Q: What does DFT-r2SCAN give for LiEu4(CN2)3I3 [P6_3/mmc]?
A: The shear modulus is 17.1 GPa, the modulus of elasticity is 45.8 GPa, the Poisson's ratio (μ) is 0.34, the mass per unit volume is 5.52 g/cm³, the bulk modulus is 45.9 GPa and the Ranganathan–Ostoja-Starzewski anisotropy index is 0.42.

Q: What does r²SCAN+rVV10 give for InSbS4 [P2/m]?
A: The electron effective mass parallel to the layers is 0.50 m_e, the m*_DOS (electrons) is 0.99 m_e, the NC (300 K) is 2.5e+19 per cm³, the energy of the next conduction band above the lowest one is 1.79 eV, the effective mass of a hole (m*h) is 0.81 m_e and the in-plane effective mass of holes is 0.60 m_e.

Task: estimate the r²SCAN+rVV10 result for C11H11N3O [P2_1].
Answer: principal component of the electric field gradient at the oxygen site -12.5 ×10²¹ V/m², O quadrupolar asymmetry parameter ηQ 0.84, O NQCC (absolute value) 7.71 MHz and highest nuclear quadrupole resonance frequency of oxygen 2.09 MHz

Q: What does r²SCAN+U+rVV10 give for KTiBr4 [P-1]?
A: The Ti–Br nearest-neighbor distance is 2.49 Å and the K–Br nearest-neighbor distance is 3.21 Å.

Task: estimate the r²SCAN+U+rVV10 result for KVCl5 [Imm2].
Answer: net magnetization 0.052 T

Q: What does GW (G₀W₀@r²SCAN) give for BiInO3 [Pnma]?
A: The calculated minimum direct band gap is 4.00 eV, the QP renormalization factor Z_VBM is 0.77, the CBM quasiparticle weight Z is 0.83, the calculated energy gap including spin-orbit interaction is 3.59 eV and the calculated smallest direct gap including spin–orbit coupling (SOC) is 3.71 eV.

Task: estimate the DFT-r2SCAN result for Sc4MgAg [P4/mmm].
Answer: intensity reflection coefficient at 450 nm 49 %, intensity reflection coefficient at 550 nm 57 %, intensity reflection coefficient at 633 nm 57 % and intensity reflection coefficient at 650 nm 56 %

Task: estimate the DFT-r2SCAN result for Ti4Ni15Ga [P4/mmm].
Answer: principal component of the electric field gradient at the gallium site 0.28 ×10²¹ V/m², Ga quadrupolar asymmetry parameter ηQ 0.00, Ga NQCC (absolute value) 1.15 MHz and highest nuclear quadrupole resonance frequency of gallium 0.577 MHz